Simulation summary

Crystal	Symmetry	Case	Method	Result
InGaTe$_{2}$	R3m	-	MACE-MPA-0+D3(BJ) (machine-learned potential)	formation energy -0.31 eV per atom
Zn3InAlO6	R3m	+2% biaxial strain in the (0001) plane, other dimensions held	PBE	computed band gap 1.20 eV
CaMgTe$_{2}$Se$_{8}$	I$\bar{4}$	P = 2 GPa	PBEsol	density of states within about 0.4 eV of the Fermi level 0.447 states/eV per atom
Li2TaNbO6	I4mm	+1.5% biaxial strain in the (001) plane, other dimensions held	HSE06@PBE	computed smallest direct gap 3.848 eV